We ran hybrid DFT (HSE06) on YScTl2Te4 in P2/m and found that its ΔE_f is -1.17 eV per atom.
We ran DFT (r2SCAN) on Co1 Mn1 Ni3 in I4mm and found that its ΔE_f is -0.05 eV per atom.
We ran RPA@r²SCAN on TaMoC2 in P-6m2 and found that its ΔE_f is -0.23 eV per atom.
We ran SCAN+rVV10 on Co3 Fe1 Ni3 Pd1 in P4mm (remark: doubtful: it includes the strain energy of another functional's geometry) and found that its ΔE_f is -0.03 eV per atom.
We ran GAM on Pb3 S1 Se4 Sn2 in R3m and found that its ΔE_f is -0.40 eV per atom.
We ran DFT (PBEsol) on Al2 Au2 S3 Se1 in C2 and found that its ΔE_f is -0.58 eV per atom.
When Pt1 Se4 W1 in C2/m is calculated with rev-vdW-DF2, the ΔE_f is -0.21 eV per atom.
When Mg1 Pb1 Se2 in I-42d is calculated with PET-OMAD-S (machine-learned potential), the ΔE_f is -0.72 eV per atom.